| Crystal | Space group | Case | Theory | Theoretical band gap [eV] |
|---|---|---|---|---|
| Sc$_{2}$InSe | R$\bar{3}$m | - | HSE06 hybrid DFT | 0.00 |
| Au3Ag2Sn3 | P63/mcm | (10-11) surface, 11.2 Å film | HSE06 hybrid DFT | 0.00 |
| IrTe$_{5}$(010) surface | C2/m | film 8.1 angstroms in thickness | DFT-LDA | 0.00 |
| V$_{5}$Cr(10$\bar{1}$0) surface | P6$_{3}$/mmc | film 8.5 angstroms in thickness | HSE06 hybrid DFT | 0.00 |